Q: What does r²SCAN give for an O atom (bonded to 4 In; to 3 In without the defect; 1.92 Å from the defect) at an O vacancy (charge +2; the missing O was bonded to 4 In; nearest metals In at 2.3 Å, In at 2.4 Å, In at 2.5 Å, In at 2.8 Å and In at 3.0 Å) in a-InGaO (In:Ga = 2:1) (remark: such values missed their lab check; a learned potential made the glass)?
A: The quadrupole coupling C_Q of ¹⁷O is -3.45 MHz and the field-gradient asymmetry η is 0.48.

Task: estimate the HSE06 on r2SCAN geometries result for an O atom (bonded to 1 In and 2 Ga at 1.87 to 2.11 Å) in amorphous In-Ga-Zn oxide (In:Ga:Zn = 3:2:1) (defect-free, quenched sample 5) (remark: such values missed their lab check; a learned potential made the glass).
Answer: quadrupole coupling C_Q of ¹⁷O 5.90 MHz